Simulation summary

LaAuGaAl2 (Imm2, no. 44) was studied in MACE-MPA-0 (machine-learned potential), where its bulk modulus equals 82 GPa.
La4NiPt3Bi4 (P-43m, no. 215) was studied in DFT-PBEsol, where its bulk modulus equals 86 GPa.
Within rVV10, Al2IBr (C2/m) is found to have a bulk modulus of 17 GPa.
KMgTeI (P3m1, no. 156) was studied in DFT-PBEsol, where its bulk modulus equals 21 GPa.
Within PET-OMat-S (machine-learned potential), HfNb2Mo3 (Cmmm) is found to have a bulk modulus of 187 GPa.
Within PET-OMAD-S (machine-learned potential), NbB4 (P63/mmc, no. 194) is found to have a bulk modulus of 231 GPa.
Within DFT-PBEsol, MgZrNi2 (Amm2, no. 38) is found to have a bulk modulus of 110 GPa.
Within PET-MAD-S 1.6 (machine-learned potential), Sc5Y3N8 (P4mm, no. 99) is found to have a bulk modulus of 163 GPa.
MgLaAg2Hg2 (P-3m1) was studied in DFT-PBEsol, where its bulk modulus equals 70 GPa.
Within DFT-PBEsol, Cs2KOBr (P4/mmm, no. 123) is found to have a bulk modulus of 18 GPa.
Within PET-OMat-S (machine-learned potential), CaSc2Rh3 (P4/mmm) is found to have a bulk modulus of 101 GPa.
ordered Mg0.25Cd0.75Ge2 (R-3m, no. 166) was studied in DFT-PBEsol, where its bulk modulus equals 54 GPa.
Ga2AlAsSe3 (Cm, no. 8) was studied in PET-OMAD-S (machine-learned potential), where its bulk modulus equals 38 GPa.
Ir2PdAl3 (P4/mmm, no. 123) was studied in PET-OMat-S (machine-learned potential), where its bulk modulus equals 191 GPa.
Within DFT-PBEsol, NiCo5 (P2/m) is found to have a bulk modulus of 242 GPa.
Within DFT-PBEsol, BiAlF6 (R-3, no. 148) is found to have a bulk modulus of 14 GPa.
In2GeS (I-42d, no. 122) was studied in DFT-PBEsol, where its bulk modulus equals 50 GPa.
Within HISS+SOC, CsCuC2 (P4/mmm, no. 123) is found to have a bulk modulus of 28 GPa.
Within SevenNet-l3i5 (machine-learned potential), Ru3As2P10 (P1) is found to have a bulk modulus of 132 GPa.
LaYH4 (P4/mmm, no. 123) (SL with (m, n) = (1, 1)) was studied in HISS, where its bulk modulus equals 77 GPa.
AlNbO4 (Cmmm, no. 65) was studied in DFT-PBEsol, where its bulk modulus equals 221 GPa.
Zr2Cu4Si3Ge (Amm2, no. 38) was studied in MACE-MPA-0 (machine-learned potential), where its bulk modulus equals 142 GPa.
Within DFT-PBEsol, Li2CaOS (P4/mmm, no. 123) is found to have a bulk modulus of 70 GPa.
InAl4As3Bi2 (Imm2, no. 44) was studied in PET-OMAD-S (machine-learned potential), where its bulk modulus equals 52 GPa.
Within DFT-HSE06, Ta2Nb2CN (P3m1, no. 156) is found to have a bulk modulus of 272 GPa.
Within DFT-PBEsol, Ag2HgSnSe4 (I-42m, no. 121) is found to have a bulk modulus of 54 GPa.
Within PET-OMat-S (machine-learned potential), Ga2AlBN4 (P-42m, no. 111) is found to have a bulk modulus of 209 GPa.
Cd4Hg2S3Se3 (Cm, no. 8) was studied in PET-OMAD-S (machine-learned potential), where its bulk modulus equals 54 GPa.
Within DFT-PBEsol, hexagonal CaH2 (input structure: Cmcm, No. 63) is found to have a bulk modulus of 53 GPa.
Within MACE-MPA-0+D3(BJ) (machine-learned potential), CdSnS3 (R-3, no. 148) is found to have a bulk modulus of 70 GPa.
Within PET-OMat-S+D3(BJ) (machine-learned potential), YAgS2 (C2) is found to have a bulk modulus of 72 GPa.
Pb2Sn3HgTe6 (Cm, no. 8) was studied in SevenNet-l3i5 (machine-learned potential), where its bulk modulus equals 35 GPa.